Calculated properties

r2SCAN+rVV10 run on adsorbed N₂O on clean MgO(100), undissociated, 0.71 molecules/nm² finished: shortest O(adsorbate)-Mg(surface) bond length = 2.49 Å, largest Δr(N–O) upon adsorption = 0.003 Å, largest adsorption-induced change in N-N bond length = -0.002 Å